Calculated properties

compound	system	functional	remark	harmonic frequency [cm⁻¹]
α-cristobalite SiO$_{2}$(101) surface with 4.9 single silanol groups per nm²	band of the O-H stretch of hydrogen-bonded OH bonded to Si (the lower in wavenumber of 2 such; one mode per cell) at the reacting site after the step O-Ru(EtCp)* + N2H4 → O-Ru(NHNH2)* + EtCpH (earlier: Ru(EtCp)(dmpd) binds at O-H and loses dmpd as Hdmpd; dmpd = 2,4-dimethylpentadienyl), computational cell 1.6 nm² in area	rev-vdW-DF2	such values missed their lab check in r2SCAN+rVV10; the product may have lower forms	2483